DFT results

N on O's site next to a vacancy of O in rutile GeO2 [P42/mnm] (charge +2, spin 1/2, about C2v symmetry, nucleus: O with 3 Ge at 1.76 to 1.90 Å, 2.99 Å from the atom with the most spin, mean of 2 alike) was studied in DFT-HSE06, where its smallest-magnitude principal value of the ¹⁷O hyperfine tensor equals 0.68 MHz, its ¹⁷O principal hyperfine coupling constant (middle by magnitude) equals 1.10 MHz, its largest-magnitude principal value of the ¹⁷O hyperfine tensor equals 1.11 MHz and its A_iso^core(¹⁷O) equals -0.29 MHz.

decomposition of adsorbed Si(CH₃)₂(OH) to adsorbed Si(CH₃)(OH) and adsorbed CH₃ on the W(110) surface was studied in harmonic transition-state theory on r2SCAN+rVV10//rev-vdW-DF2 (remark: the same calculation in rev-vdW-DF2 missed its lab check on barriers), where its log10 of the forward rate coefficient in s⁻¹ at 200 °C equals 6.9, its log10 of the forward rate coefficient in s⁻¹ at 300 °C equals 8.0, its log10 of the forward rate coefficient in s⁻¹ at 400 °C equals 8.7 and its log10 of the reverse rate coefficient in s⁻¹ per surface site at 300 °C, for unit coverages of the reacting species equals 3.0.

Within r2SCAN+rVV10, Hf(NEtMe)4 adsorbed on bare AlN(10-10) (associative (non-dissociative) adsorption at 0.59 nm⁻²) (remark: not checked against measurements; partly dissociated, with a bond stretched by over 18%; at best metastable, as a reacted form is lower in r2SCAN+rVV10) is found to have an adsorption energy (negative if bound) of -5.41 eV.

Within DFT-PBEsol, Zn-Si co-doped wurtzite GaN with 16.7% Zn and 16.7% Si on the cation sites (0 GPa, Ga₃₂Zn₈Si₈N₄₈ quasirandom supercell, single configuration, one polar domain) (remark: the same calculation in r2SCAN+rVV10 missed its lab check) is found to have a piezoelectric charge coefficient (d33) of 2.7 pm/V, a piezoelectric charge coefficient (d31) of -1.5 pm/V, a piezoelectric charge coefficient (d15) of -3.2 pm/V and a substrate-clamped piezoelectric response d33,f along c of 1.93 pm/V.

An O atom (neighbours Ga at 1.80 Å (which has 3 O), Ga at 1.83 Å (4 O), Zn at 2.01 Å (4 O); 2.52 Å from the defect) at an O vacancy (charge +1; the missing O was bonded to 3 Ga; nearest metals Ga at 1.9 Å, Ga at 1.9 Å, Ga at 2.2 Å, Ga at 2.9 Å and Zn at 3.4 Å) in amorphous InGaZnO₄ quenched at 3 K/ps was studied in LAK on r2SCAN geometries (remark: a learned potential made the glass; this form is never the stable one in HSE06), where its s-like net spin within the atom's PAW radius equals 0.005 electrons and its p component of the local spin magnetization in the PAW sphere equals 0.067 electrons.

Within ωB97X-D3(BJ), gaseous BeO⁻ (doublet, anion of: beryllium monoxide) is found to have a d(Be–O) of 1.367 angstrom.

The reaction Ru(tmm)(CO)3 → Ru(tmm)(CO)2* + CO (Ru(tmm)(CO)3 = tricarbonyl(trimethylenemethane)ruthenium) at a full inhibitor layer of CF3COOH (bound by CF3COOH + NH2* → C2O2F3* + NH3; 3.4 per nm²), less one molecule per cell, on amorphous Si3N4 with 4.3 NH2 and 4.3 NH per nm² (1.16 nm² cell, gas at 10 Pa) was studied in transition-state theory on rev-vdW-DF2//r2SCAN+rVV10 (remark: not checked against measurements; an unconfirmed saddle; its edge-sharing tetrahedra may be unusually reactive; one patch of a glass that a learned potential made; the slab has a lower form; with estimated vibrations), where its Arrhenius activation energy of the surface reaction starting from the adsorbed state at 250 °C equals 1.89 eV, its log10 of the rate constant from the adsorbed state in s⁻¹ at 250 °C equals -4.8, its log10 of the rate constant of the reverse reaction in s⁻¹ at 250 °C equals 7.4 and its base-10 logarithm of the reactive sticking coefficient, 250 °C equals -17.6.

4H-SiC (P63mc) doped with nitrogen to 3.0×10²¹ cm⁻³ (6.25% of the silicon sites) (neutral dopant in a periodic supercell, quasi-cubic site with 4 C neighbors, undoped r2SCAN lattice parameters, Cs site symmetry, without SOC) was studied in LAK on r2SCAN geometries (remark: not checked against measurements; another form is close in energy, and other methods may prefer it; the valence band edge is ill-defined), where its calculated mean energy of the lowest minority-spin impurity band in the gap (above the valence band edge) equals 0.23 eV, its calculated bottom of the lowest minority-spin impurity band in the gap (above the valence band edge) equals -0.56 eV, its calculated top of the lowest minority-spin impurity band in the gap (above the valence band edge) equals 0.79 eV, its occupation of the lowest in-gap minority-spin impurity band equals 100 %, its share on N of the lowest minority-spin impurity band in the gap equals 15 % and its site-projected weight on the neighbors of N (lowest in-gap impurity band, minority spin) equals 39 %.

Within PBEsol ΔSCF on r2SCAN+rVV10 geometries, a Mo atom (bonded to 2 O and 2 Cl, and to N of the surface) of intact adsorbed MoO2Cl2 on TiN(100) (clean surface) (areal coverage of 0.86 per square nanometer) (remark: not checked against measurements; less sure for a transition metal in a compound) is found to have a work-function-corrected Mo 3d5/2 BE shift (adsorbate-free surface Φ added) relative to Mo coordinated by 2 O and 2 Cl in gas-phase MoO₂Cl₂ of -7.12 eV.

Ruddlesden-Popper Sr4Ti3O10 with 2 Al for Ti and 1 O vacancy in 2 formula units (lowest arrangement found, stress-free, space group Amm2) was studied in HSE06 on r2SCAN+rVV10 geometries (remark: not checked against measurements), where its calculated energy gap equals 3.01 eV.

CF₃COOH adsorbed on α-cristobalite SiO₂(101) with 2.4 –OSi(CH3)3 and 2.4 –OH per nm² (associative (non-dissociative) adsorption at 0.61 nm⁻²) was studied in RPBE-D3//r2SCAN+rVV10 (remark: not checked against measurements; distant slab atoms move, so it may depend on the cell's size; one of several forms of this termination; at best metastable, as a reacted form is lower in r2SCAN+rVV10), where its adsorption energy (negative if bound) equals -0.65 eV.

The reaction [C4H12NSi]* + Ru(tmm)(CO)3 → [C4H12NSi]Ru(tmm)(CO)2* + CO (Ru(tmm)(CO)3 = tricarbonyl(trimethylenemethane)ruthenium) at a full inhibitor layer of bis(dimethylamino)dimethylsilane (bound by SiMe2(NMe2)2 + H* → SiC4H12N* + C2H7N; 1.8 per nm²), less one molecule per cell, on amorphous Al₂O₃ with 7.2 OH per 100 Å² of surface (simulation cell cross-section 1.11 nm²) was studied in rev-vdW-DF2//r2SCAN+rVV10 (remark: not checked against measurements; an unconfirmed saddle; one patch of a glass that a learned potential made; the slab has a lower form), where its apparent activation energy relative to the separated reactants equals 1.38 eV and its activation energy from the adsorbed state equals 2.06 eV.